{"compound": "F⁻-assisted reaction Si(OSiH₃)₂F-OSiH₃ + H2O (aq, Si-O cleavage, SiO₂ cluster model)", "system": "explicit solvation by 3 further H2O, 1 mol dm⁻³ etchant, by an associative mechanism", "method": "ωB97M-V/C-PCM//B3LYP-D4", "remark": "this method missed its lab check", "Gibbs energy of the reactant complex relative to the separated reactants (25 °C) [kJ/mol]": 28.3, "Gibbs energy of the first transition state relative to the separated reactants (Si-O forms, 25 °C) [kJ/mol]": 48.4, "Gibbs energy of the first intermediate relative to the separated reactants (adduct, 25 °C) [kJ/mol]": 35.8, "Gibbs energy of the second transition state relative to the separated reactants (2 H transfers, 25 °C) [kJ/mol]": 46.0, "Gibbs energy of the second intermediate relative to the separated reactants (adduct, 25 °C) [kJ/mol]": 34.2, "Gibbs energy of the third transition state relative to the separated reactants (Si-O breaks and H transfer, 25 °C) [kJ/mol]": 43.3}
{"compound": "wet-etch reaction in which aqueous OH⁻ breaks the Si-Si bond of silicon modeled as a SiH(SiH₃)₂-SiH₃ cluster", "system": "explicit solvation by 3 further H2O, 1 mol dm⁻³ etchant, by an associative mechanism", "method": "PBE0-D3(BJ)/SMD//B3LYP-D4", "remark": "this method missed its lab check", "Gibbs energy of the reactant complex relative to the separated reactants (25 °C) [kJ/mol]": 34.2, "Gibbs energy of the first transition state relative to the separated reactants (Si-O forms, 25 °C) [kJ/mol]": 57.3, "Gibbs energy of the first intermediate relative to the separated reactants (adduct, 25 °C) [kJ/mol]": 40.3, "Gibbs energy of the second transition state relative to the separated reactants (Si-Si breaks, 25 °C) [kJ/mol]": 69.3, "Gibbs energy of the second intermediate relative to the separated reactants (with the bond broken and a new group on the center, 25 °C) [kJ/mol]": 53.9, "Gibbs energy of the third transition state relative to the separated reactants (H transfer, 25 °C) [kJ/mol]": 52.6}
{"compound": "H₃PO₄-mediated Hf–O bond scission in the HfO₂ model cluster Hf(OH)₂F-OHf(OH)₃ in water", "system": "pathway with the entering group first bound to the metal, at 1 M etchant with 3 more explicit waters", "method": "PBE0-D3(BJ)/SMD//B3LYP-D4", "remark": "this method missed its lab check; includes the metal's uptake of water; the metal may hold too few waters; forms with a further bridge, which can be much lower, were left out", "Gibbs energy of the reactant complex relative to the separated reactants (25 °C) [kJ/mol]": -92.0, "Gibbs energy of the first transition state relative to the separated reactants (Hf-O forms, 25 °C) [kJ/mol]": -66.2, "Gibbs energy of the first intermediate relative to the separated reactants (with the bond whole and a new group other than water on the metal, 25 °C) [kJ/mol]": -121.9, "Gibbs energy of the second intermediate relative to the separated reactants (with the bond whole and a new group other than water on the metal, 25 °C) [kJ/mol]": -65.8, "Gibbs energy of the third transition state relative to the separated reactants (Hf-O breaks, 25 °C) [kJ/mol]": -55.1, "Gibbs energy of the product complex relative to the separated reactants (25 °C) [kJ/mol]": -80.5}
{"compound": "Si–C bond cleavage in the SiC or SiCO cluster model Si(OH)₃-CH₂SiH₃ by OH⁻ in aqueous solution", "system": "no further explicit waters, etchant at 1 mol/L, associative path", "method": "r²SCAN-D4/SMD//B3LYP-D4", "remark": "this method missed its lab check; with so few waters the separated reactants lie too high, so the etchant seems too reactive", "Gibbs energy of the reactant complex relative to the separated reactants (25 °C) [kJ/mol]": -54.3, "Gibbs energy of the first transition state relative to the separated reactants (Si-O forms, 25 °C) [kJ/mol]": 6.4, "Gibbs energy of the intermediate relative to the separated reactants (adduct, 25 °C) [kJ/mol]": -22.5, "Gibbs energy of the second transition state relative to the separated reactants (Si-C breaks and H transfer, 25 °C) [kJ/mol]": 27.3, "Gibbs energy of the product complex relative to the separated reactants (25 °C) [kJ/mol]": -124.8}
{"compound": "aqueous hydrolysis of Si(OH)₃-OH at the Si–O linkage", "system": "in neat water with 3 additional explicit waters, associative route", "method": "DLPNO-CCSD(T)/CBS//B3LYP-D4 plus ωB97M-V/SMD solvation", "remark": "this method missed its lab check", "Gibbs energy of the reactant complex relative to the separated reactants (25 °C) [kJ/mol]": 13.6, "Gibbs energy of the first intermediate relative to the separated reactants (adduct, 25 °C) [kJ/mol]": 60.1, "Gibbs energy of the second intermediate relative to the separated reactants (adduct, 25 °C) [kJ/mol]": 100.9, "Gibbs energy of the third intermediate relative to the separated reactants (adduct, 25 °C) [kJ/mol]": 60.4, "Gibbs energy of the fourth transition state relative to the separated reactants (Si-O breaks, 25 °C) [kJ/mol]": 63.8, "Gibbs energy of the product complex relative to the separated reactants (25 °C) [kJ/mol]": 11.4}
{"compound": "the aqueous cleavage of the In-O bond of In(OH)2(H2O)-OIn(OH)2(H2O) (a cluster model of In2O3) by HO2⁻ (keeping its O-O bond)", "system": "3 further explicit waters, etchant at 1 mol/L, a path on which the metal first binds the new group", "method": "PBE0-D3(BJ)/SMD//B3LYP-D4", "remark": "this method missed its lab check; includes the metal's uptake of water; the metal may hold too few waters; forms with a further bridge, which can be much lower, were left out", "Gibbs energy of the reactant complex relative to the separated reactants (25 °C) [kJ/mol]": -63.0, "Gibbs energy of the first intermediate relative to the separated reactants (with the bond whole and a new group other than water on the metal, 25 °C) [kJ/mol]": -53.9, "Gibbs energy of the second transition state relative to the separated reactants (2 H transfers, 25 °C) [kJ/mol]": -52.9, "Gibbs energy of the second intermediate relative to the separated reactants (with the bond whole and a new group other than water on the metal, 25 °C) [kJ/mol]": -61.0, "Gibbs energy of the third transition state relative to the separated reactants (In-O breaks, 25 °C) [kJ/mol]": -25.8, "Gibbs energy of the product complex relative to the separated reactants (25 °C) [kJ/mol]": -38.6}
{"compound": "Ge(SiH₃)(OH)₂-SiH₃ + OH⁻ + N(CH₃)₄⁺ reaction (aqueous, Ge-Si cleavage, SiGe cluster model)", "system": "3 extra explicit H2O, [preassociated etchant] = 1 M, associative mechanism", "method": "PBE0-D3(BJ)/SMD//B3LYP-D4", "remark": "this method missed its lab check", "Gibbs energy of the reactant complex relative to the separated reactants (25 °C) [kJ/mol]": -2.4, "Gibbs energy of the first transition state relative to the separated reactants (Ge-O forms and 2 H transfers, 25 °C) [kJ/mol]": 30.8, "Gibbs energy of the first intermediate relative to the separated reactants (adduct, 25 °C) [kJ/mol]": 19.8, "Gibbs energy of the second transition state relative to the separated reactants (Ge-Si breaks, 25 °C) [kJ/mol]": 64.9, "Gibbs energy of the second intermediate relative to the separated reactants (with the bond broken and a new group on the center, 25 °C) [kJ/mol]": 56.3, "Gibbs energy of the third transition state relative to the separated reactants (H transfer, 25 °C) [kJ/mol]": 64.8}
{"compound": "F⁻-induced Si–N bond scission in Si(OH)₃-NH₂ (a cluster representing silicon nitride) in water", "system": "explicit solvation by 2 further H2O, 1 mol dm⁻³ etchant, by an associative mechanism", "method": "DLPNO-CCSD(T)/CBS//B3LYP-D4 plus ωB97M-V/SMD solvation", "remark": "this method missed its lab check", "Gibbs energy of the reactant complex relative to the separated reactants (25 °C) [kJ/mol]": 5.3, "Gibbs energy of the first transition state relative to the separated reactants (Si-F forms, 25 °C) [kJ/mol]": 37.2, "Gibbs energy of the first intermediate relative to the separated reactants (adduct, 25 °C) [kJ/mol]": 15.5, "Gibbs energy of the second transition state relative to the separated reactants (H transfer, 25 °C) [kJ/mol]": 34.3, "Gibbs energy of the second intermediate relative to the separated reactants (adduct, 25 °C) [kJ/mol]": 21.4, "Gibbs energy of the third intermediate relative to the separated reactants (adduct, 25 °C) [kJ/mol]": 5.5}
{"compound": "aqueous oxidation of the Si-Ge bond of SiH-Ge at a corner of a ten-atom cage cut from silicon and capped with H, as on a (111) face, with Si elsewhere (a cluster model of SiGe) by HO2⁻", "system": "explicit solvation by 3 extra waters, 1 molar etchant, oxidation in more than one elementary step", "method": "ωB97M-V/SMD//B3LYP-D4", "remark": "this method missed its lab check", "Gibbs energy of the reactant complex relative to the separated reactants (25 °C) [kJ/mol]": 18.7, "Gibbs energy of the first transition state relative to the separated reactants (Si-O forms, 25 °C) [kJ/mol]": 34.9, "Gibbs energy of the intermediate relative to the separated reactants (adduct, 25 °C) [kJ/mol]": 8.9, "Gibbs energy of the second transition state relative to the separated reactants (Ge-O forms, Si-Ge breaks and O-O breaks, 25 °C) [kJ/mol]": 61.0, "Gibbs energy of the product complex relative to the separated reactants (25 °C) [kJ/mol]": -385.8}
{"compound": "neutral hydrolysis of the P–O bond in PO(OH)₂-OPO(OH)₂ (a cluster model of phosphosilicate glass) in aqueous solution", "system": "in neat water with 3 additional explicit waters, direct route without adduct formation", "method": "ωB97M-V/C-PCM//B3LYP-D4", "remark": "this method missed its lab check", "Gibbs energy of the reactant complex relative to the separated reactants (25 °C) [kJ/mol]": -32.4, "Gibbs energy of the transition state relative to the separated reactants (P-O forms, P-O breaks and 3 H transfers, 25 °C) [kJ/mol]": 76.6, "Gibbs energy of the product complex relative to the separated reactants (25 °C) [kJ/mol]": -62.8}
{"compound": "the aqueous cleavage of the Sn-O bond of Sn(OH)3-OGa(OH)2(H2O) (a cluster model of an oxide of In, Ga, Zn or Sn, such as IGZO or ITO) by OH⁻", "system": "3 further explicit waters, etchant at 1 mol/L, hydrolysis", "method": "LC-ωPBE-D3(BJ)/SMD//B3LYP-D4", "remark": "this method missed its lab check; includes the metal's uptake of water; the metal may hold too few waters; forms with a further bridge, which can be much lower, were left out", "Gibbs energy of the reactant complex relative to the separated reactants (25 °C) [kJ/mol]": -110.1, "Gibbs energy of the transition state relative to the separated reactants (Sn-O breaks, 25 °C) [kJ/mol]": -64.0, "Gibbs energy of the product complex relative to the separated reactants (25 °C) [kJ/mol]": -92.6}
{"compound": "wet-etch reaction in which aqueous HF₂⁻ breaks the Si-Si bond of silicon modeled as a SiH(OH)₂-SiH₃ cluster", "system": "explicit solvation by 3 further H2O, 1 mol dm⁻³ etchant, by an associative mechanism", "method": "DLPNO-CCSD(T)/CBS//B3LYP-D4 plus ωB97M-V/SMD solvation", "remark": "this method missed its lab check", "Gibbs energy of the reactant complex relative to the separated reactants (25 °C) [kJ/mol]": 13.0, "Gibbs energy of the first transition state relative to the separated reactants (Si-F forms, 25 °C) [kJ/mol]": 55.7, "Gibbs energy of the first intermediate relative to the separated reactants (adduct, 25 °C) [kJ/mol]": 31.8, "Gibbs energy of the second transition state relative to the separated reactants (Si-Si breaks, 25 °C) [kJ/mol]": 58.4, "Gibbs energy of the second intermediate relative to the separated reactants (with the bond broken and a new group on the center, 25 °C) [kJ/mol]": 36.0, "Gibbs energy of the third transition state relative to the separated reactants (H transfer, 25 °C) [kJ/mol]": 41.2}
{"compound": "the aqueous cleavage of the Si-C bond of Si(OH)3-CH2NH2 (a cluster model of a low-k film, as made or after a plasma) by water", "system": "3 further explicit waters, in pure water, associative path", "method": "PBE0-D3(BJ)/SMD//B3LYP-D4", "remark": "this method missed its lab check", "Gibbs energy of the reactant complex relative to the separated reactants (25 °C) [kJ/mol]": -5.1, "Gibbs energy of the first transition state relative to the separated reactants (Si-O forms, 25 °C) [kJ/mol]": 45.9, "Gibbs energy of the intermediate relative to the separated reactants (adduct, 25 °C) [kJ/mol]": 21.9, "Gibbs energy of the second transition state relative to the separated reactants (Si-C breaks and H transfer, 25 °C) [kJ/mol]": 101.5, "Gibbs energy of the product complex relative to the separated reactants (25 °C) [kJ/mol]": -108.3}
{"compound": "aqueous oxidation of the Si-Si bond of Si(SiH3)2(OH)-SiH3 (a cluster model of silicon) by peracetic acid with HF", "system": "extra explicit H2O: 3, etchant: 1 M and preassociated, oxidation: multistep", "method": "r²SCAN-D4/SMD//B3LYP-D4", "remark": "this method missed its lab check", "Gibbs energy of the reactant complex relative to the separated reactants (25 °C) [kJ/mol]": 17.0, "Gibbs energy of the first transition state relative to the separated reactants (Si-O forms and H transfer, 25 °C) [kJ/mol]": 76.1, "Gibbs energy of the intermediate relative to the separated reactants (adduct, 25 °C) [kJ/mol]": 61.2, "Gibbs energy of the second transition state relative to the separated reactants (Si-O forms, Si-Si breaks and O-O breaks, 25 °C) [kJ/mol]": 50.8, "Gibbs energy of the product complex relative to the separated reactants (25 °C) [kJ/mol]": -488.0}
{"compound": "reaction of the H₂PO₄⁻ anion with Si(OSiH₃)₃–OH (model compound for SiO₂) that cleaves the Si–O linkage in water", "system": "explicit solvation by 3 further H2O, 1 mol dm⁻³ etchant, by an associative mechanism", "method": "PBE0-D3(BJ)/SMD//B3LYP-D4", "remark": "this method missed its lab check", "Gibbs energy of the reactant complex relative to the separated reactants (25 °C) [kJ/mol]": 9.7, "Gibbs energy of the first transition state relative to the separated reactants (Si-O forms, 25 °C) [kJ/mol]": 51.4, "Gibbs energy of the intermediate relative to the separated reactants (adduct, 25 °C) [kJ/mol]": 37.5, "Gibbs energy of the second transition state relative to the separated reactants (Si-O breaks and H transfer, 25 °C) [kJ/mol]": 48.9, "Gibbs energy of the product complex relative to the separated reactants (25 °C) [kJ/mol]": 9.2}
{"compound": "the aqueous cleavage of the Ge-Sn bond of GeF3-SnH3 (a cluster model of GeSn) by water", "system": "3 further explicit waters, in pure water, associative path", "method": "ωB97M-V/C-PCM//B3LYP-D4", "remark": "this method missed its lab check", "Gibbs energy of the reactant complex relative to the separated reactants (25 °C) [kJ/mol]": 40.5, "Gibbs energy of the first intermediate relative to the separated reactants (adduct, 25 °C) [kJ/mol]": 35.0, "Gibbs energy of the second transition state relative to the separated reactants (Ge-Sn breaks and 2 H transfers, 25 °C) [kJ/mol]": 167.8, "Gibbs energy of the second intermediate relative to the separated reactants (with the bond broken and a new group on the center, 25 °C) [kJ/mol]": 168.9, "Gibbs energy of the third transition state relative to the separated reactants (H transfer, 25 °C) [kJ/mol]": 175.6, "Gibbs energy of the product complex relative to the separated reactants (25 °C) [kJ/mol]": 44.8}
{"compound": "aqueous hydrolysis of the Si-N bond of Si(NH₂)₃-NH₂ (Si3N4 cluster model) assisted by F⁻", "system": "explicit solvation by 3 further H2O, 1 mol dm⁻³ etchant, by an associative mechanism", "method": "ωB97M-V/SMD//B3LYP-D4", "remark": "this method missed its lab check", "Gibbs energy of the reactant complex relative to the separated reactants (25 °C) [kJ/mol]": 22.4, "Gibbs energy of the first transition state relative to the separated reactants (Si-O forms, 25 °C) [kJ/mol]": 93.1, "Gibbs energy of the intermediate relative to the separated reactants (adduct, 25 °C) [kJ/mol]": 10.8, "Gibbs energy of the second transition state relative to the separated reactants (Si-N breaks, 25 °C) [kJ/mol]": 22.9, "Gibbs energy of the product complex relative to the separated reactants (25 °C) [kJ/mol]": -24.5}
{"compound": "aqueous reaction of HCl with Si(NH₂)₃–NH₂ (a molecular model of silicon nitride) to cleave the Si–N linkage", "system": "3 additional explicit water molecules, 1 M preassociated etchant, direct pathway without adduct formation", "method": "r²SCAN-D4/SMD//B3LYP-D4", "remark": "this method missed its lab check", "Gibbs energy of the reactant complex relative to the separated reactants (25 °C) [kJ/mol]": -36.7, "Gibbs energy of the transition state relative to the separated reactants (Si-Cl forms and Si-N breaks, 25 °C) [kJ/mol]": 17.3, "Gibbs energy of the product complex relative to the separated reactants (25 °C) [kJ/mol]": -56.5}
{"compound": "the aqueous cleavage of the Ge-O bond of GeCl3-OGeH3 (a cluster model of GeO2) by HF", "system": "3 further explicit waters, etchant at 1 mol/L, associative path", "method": "PBE0-D3(BJ)/SMD//B3LYP-D4", "remark": "this method missed its lab check", "Gibbs energy of the reactant complex relative to the separated reactants (25 °C) [kJ/mol]": 32.7, "Gibbs energy of the first transition state relative to the separated reactants (Ge-F forms and 2 H transfers, 25 °C) [kJ/mol]": 43.9, "Gibbs energy of the first intermediate relative to the separated reactants (adduct, 25 °C) [kJ/mol]": 21.7, "Gibbs energy of the second transition state relative to the separated reactants (Ge-O forms and H transfer, 25 °C) [kJ/mol]": 47.5, "Gibbs energy of the second intermediate relative to the separated reactants (adduct, 25 °C) [kJ/mol]": 18.1, "Gibbs energy of the third transition state relative to the separated reactants (Ge-O breaks and H transfer, 25 °C) [kJ/mol]": 46.9}
{"compound": "the aqueous cleavage of the Si-O bond of Si(CH3)2(OH)-OSiH3 (a cluster model of a low-k organosilicate) by HF", "system": "3 further explicit waters, etchant at 1 mol/L, associative path", "method": "r²SCAN-D4/SMD//B3LYP-D4", "remark": "this method missed its lab check", "Gibbs energy of the reactant complex relative to the separated reactants (25 °C) [kJ/mol]": 19.2, "Gibbs energy of the first transition state relative to the separated reactants (Si-F forms and 3 H transfers, 25 °C) [kJ/mol]": 73.8, "Gibbs energy of the first intermediate relative to the separated reactants (adduct, 25 °C) [kJ/mol]": 71.5, "Gibbs energy of the second intermediate relative to the separated reactants (adduct, 25 °C) [kJ/mol]": 71.4, "Gibbs energy of the product complex relative to the separated reactants (25 °C) [kJ/mol]": 9.5}
{"compound": "neutral In–P bond hydrolysis in In(OH)₂(H₂O)–PH₂ (InP cluster model) in water", "system": "no further explicit waters, etchant at 1 mol/L, hydrolysis", "method": "ωB97M-V/SMD//B3LYP-D4", "remark": "this method missed its lab check; includes the metal's uptake of water; the metal may hold too few waters", "Gibbs energy of the reactant complex relative to the separated reactants (25 °C) [kJ/mol]": 5.1, "Gibbs energy of the transition state relative to the separated reactants (In-O forms, In-P breaks and H transfer, 25 °C) [kJ/mol]": 133.2, "Gibbs energy of the product complex relative to the separated reactants (25 °C) [kJ/mol]": 47.1}
{"compound": "Si-Ge bond breaking by F⁻(aq) in SiGe modeled as a Si(GeH₃)(OH)₂-GeH₃ cluster", "system": "explicit solvation by 3 further H2O, 1 mol dm⁻³ etchant, by an associative mechanism", "method": "PBE0-D3(BJ)/SMD//B3LYP-D4", "remark": "this method missed its lab check", "Gibbs energy of the reactant complex relative to the separated reactants (25 °C) [kJ/mol]": 11.6, "Gibbs energy of the first transition state relative to the separated reactants (Si-F forms, 25 °C) [kJ/mol]": 47.5, "Gibbs energy of the first intermediate relative to the separated reactants (adduct, 25 °C) [kJ/mol]": 26.0, "Gibbs energy of the second transition state relative to the separated reactants (Si-Ge breaks, 25 °C) [kJ/mol]": 28.1, "Gibbs energy of the second intermediate relative to the separated reactants (with the bond broken and a new group on the center, 25 °C) [kJ/mol]": 9.2, "Gibbs energy of the third transition state relative to the separated reactants (H transfer, 25 °C) [kJ/mol]": 12.9}
{"compound": "aqueous hydrolysis of the Si-N bond of Si(NHSiH₃)₃-NH₂ (Si3N4 cluster model) assisted by F⁻", "system": "explicit solvation by 3 further H2O, 1 mol dm⁻³ etchant, by an associative mechanism", "method": "r²SCAN-D4/SMD//B3LYP-D4", "remark": "this method missed its lab check", "Gibbs energy of the reactant complex relative to the separated reactants (25 °C) [kJ/mol]": 17.1, "Gibbs energy of the first transition state relative to the separated reactants (Si-O forms, 25 °C) [kJ/mol]": 91.0, "Gibbs energy of the intermediate relative to the separated reactants (adduct, 25 °C) [kJ/mol]": 3.1, "Gibbs energy of the product complex relative to the separated reactants (25 °C) [kJ/mol]": -36.9}
{"compound": "reaction of the OH⁻ anion with Ge(SiH₃)(OH)₂–SiH₃ (model compound for SiGe) that cleaves the Ge–Si linkage in water", "system": "explicit solvation by 3 further H2O, 1 mol dm⁻³ etchant, by an associative mechanism", "method": "LC-ωPBE-D3(BJ)/SMD//B3LYP-D4", "remark": "this method missed its lab check", "Gibbs energy of the reactant complex relative to the separated reactants (25 °C) [kJ/mol]": 15.7, "Gibbs energy of the first transition state relative to the separated reactants (Ge-O forms and H transfer, 25 °C) [kJ/mol]": 40.2, "Gibbs energy of the first intermediate relative to the separated reactants (adduct, 25 °C) [kJ/mol]": 35.2, "Gibbs energy of the second transition state relative to the separated reactants (Ge-Si breaks, 25 °C) [kJ/mol]": 87.6, "Gibbs energy of the second intermediate relative to the separated reactants (with the bond broken and a new group on the center, 25 °C) [kJ/mol]": 85.0, "Gibbs energy of the third transition state relative to the separated reactants (H transfer, 25 °C) [kJ/mol]": 89.6}
{"compound": "splitting of the Si-H bond of the SiGe model compound Si(GeH₃)₃-H by the F⁻ anion in water", "system": "explicit solvation by 3 further H2O, 1 mol dm⁻³ etchant, by an associative mechanism", "method": "ωB97M-V/C-PCM//B3LYP-D4", "remark": "this method missed its lab check", "Gibbs energy of the reactant complex relative to the separated reactants (25 °C) [kJ/mol]": 43.9, "Gibbs energy of the first transition state relative to the separated reactants (Si-F forms, 25 °C) [kJ/mol]": 66.3, "Gibbs energy of the intermediate relative to the separated reactants (adduct, 25 °C) [kJ/mol]": 42.9, "Gibbs energy of the second transition state relative to the separated reactants (Si-H breaks and H transfer, 25 °C) [kJ/mol]": 124.8, "Gibbs energy of the product complex relative to the separated reactants (25 °C) [kJ/mol]": -17.4}
{"compound": "Si-O bond cleavage in SiH₃-OH by H₃PO₄ in aqueous solution", "system": "explicit solvation by 3 further H2O, 1 mol dm⁻³ etchant, by an associative mechanism", "method": "PBE0-D3(BJ)/SMD//B3LYP-D4", "remark": "this method missed its lab check", "Gibbs energy of the reactant complex relative to the separated reactants (25 °C) [kJ/mol]": 8.3, "Gibbs energy of the first transition state relative to the separated reactants (Si-O forms and 2 H transfers, 25 °C) [kJ/mol]": 54.8, "Gibbs energy of the intermediate relative to the separated reactants (adduct, 25 °C) [kJ/mol]": 27.4, "Gibbs energy of the product complex relative to the separated reactants (25 °C) [kJ/mol]": 1.5}
{"compound": "aq. HO₂⁻ oxidation of SiF₃-SiH₃ (Si-Si bond, Si cluster model)", "system": "explicit solvation by 3 extra waters, 1 molar etchant, oxidation in more than one elementary step", "method": "PBE0-D3(BJ)/SMD//B3LYP-D4", "remark": "this method missed its lab check", "Gibbs energy of the reactant complex relative to the separated reactants (25 °C) [kJ/mol]": 22.1, "Gibbs energy of the first intermediate relative to the separated reactants (adduct, 25 °C) [kJ/mol]": 11.1, "Gibbs energy of the second intermediate relative to the separated reactants (adduct, 25 °C) [kJ/mol]": -60.2, "Gibbs energy of the third transition state relative to the separated reactants (Si-O forms and 3 H transfers, 25 °C) [kJ/mol]": 2.4, "Gibbs energy of the third intermediate relative to the separated reactants (adduct, 25 °C) [kJ/mol]": -26.1, "Gibbs energy of the fourth intermediate relative to the separated reactants (adduct, 25 °C) [kJ/mol]": -51.7}
{"compound": "oxidation of the Ge–S bond in the GeS₂ cluster model GeH₂(OH)-SGeH₃ by Br₂ in aqueous solution", "system": "explicit solvation by 3 extra waters, 1 molar etchant, oxidation in more than one elementary step", "method": "LC-ωPBE-D3(BJ)/SMD//B3LYP-D4", "remark": "this method missed its lab check", "Gibbs energy of the reactant complex relative to the separated reactants (25 °C) [kJ/mol]": 29.5, "Gibbs energy of the first intermediate relative to the separated reactants (with the bond whole, 25 °C) [kJ/mol]": 30.8, "Gibbs energy of the second intermediate relative to the separated reactants (with the bond broken and a new group on the center, 25 °C) [kJ/mol]": -21.2, "Gibbs energy of the third intermediate relative to the separated reactants (with the bond broken and a new group on the center, 25 °C) [kJ/mol]": -15.3, "Gibbs energy of the product complex relative to the separated reactants (25 °C) [kJ/mol]": -26.0}
{"compound": "aqueous cleavage of the Si-O bond of SiF2-O in the ring SiF2O(SiH2O)3 (a cluster model of SiO2) by OH⁻", "system": "explicit solvation by 3 further H2O, 1 mol dm⁻³ etchant, by an associative mechanism", "method": "ωB97M-V/SMD//B3LYP-D4", "remark": "this method missed its lab check", "Gibbs energy of the reactant complex relative to the separated reactants (25 °C) [kJ/mol]": 26.3, "Gibbs energy of the first transition state relative to the separated reactants (Si-O forms and H transfer, 25 °C) [kJ/mol]": 36.2, "Gibbs energy of the intermediate relative to the separated reactants (adduct, 25 °C) [kJ/mol]": -63.3, "Gibbs energy of the second transition state relative to the separated reactants (Si-O breaks, 25 °C) [kJ/mol]": 3.0, "Gibbs energy of the product complex relative to the separated reactants (25 °C) [kJ/mol]": -53.9}
{"compound": "the aqueous cleavage of the Si-N bond of SiH(OH)2-NHSiH3 (a cluster model of silicon nitride) by HF with H3O⁺", "system": "3 further explicit waters, etchant at 1 mol/L, its parts already together, associative path", "method": "ωB97M-V/C-PCM//B3LYP-D4", "remark": "this method missed its lab check", "Gibbs energy of the reactant complex relative to the separated reactants (25 °C) [kJ/mol]": 21.0, "Gibbs energy of the first transition state relative to the separated reactants (Si-F forms and H transfer, 25 °C) [kJ/mol]": 17.7, "Gibbs energy of the intermediate relative to the separated reactants (adduct, 25 °C) [kJ/mol]": -28.2, "Gibbs energy of the second transition state relative to the separated reactants (Si-N breaks, 25 °C) [kJ/mol]": -22.6, "Gibbs energy of the product complex relative to the separated reactants (25 °C) [kJ/mol]": -79.0}
{"compound": "reaction in which H₂O₂ oxidises the Ge–Ge bond of the germanium model fragment Ge(GeH₃)₃-GeH₃ in an aqueous medium", "system": "single-step oxidation in 1 M etchant, 3 extra water molecules treated explicitly", "method": "ωB97M-V/SMD//B3LYP-D4", "remark": "this method missed its lab check", "Gibbs energy of the reactant complex relative to the separated reactants (25 °C) [kJ/mol]": 26.5, "Gibbs energy of the product complex relative to the separated reactants (25 °C) [kJ/mol]": -319.1}
{"compound": "combined attack of HF(aq) and H₃O⁺(aq) that cleaves the Si–N bond in silicon nitride modeled as the cluster SiF₃-NHSi(OH)₃", "system": "3 extra explicit H2O, [preassociated etchant] = 1 M, associative mechanism", "method": "r²SCAN-D4/SMD//B3LYP-D4", "remark": "this method missed its lab check", "Gibbs energy of the reactant complex relative to the separated reactants (25 °C) [kJ/mol]": 19.8, "Gibbs energy of the first transition state relative to the separated reactants (Si-F forms and H transfer, 25 °C) [kJ/mol]": 33.7, "Gibbs energy of the first intermediate relative to the separated reactants (adduct, 25 °C) [kJ/mol]": 14.6, "Gibbs energy of the second transition state relative to the separated reactants (H transfer, 25 °C) [kJ/mol]": 17.8, "Gibbs energy of the second intermediate relative to the separated reactants (adduct, 25 °C) [kJ/mol]": -21.2, "Gibbs energy of the third transition state relative to the separated reactants (Si-O forms and H transfer, 25 °C) [kJ/mol]": -11.0}